First-principles data

Within PBEsol, Al₃Pt₄La₂Si (P-4m2, no. 115) is found to have a density of states within about 0.4 eV of the Fermi level of 0.605 states/eV per atom.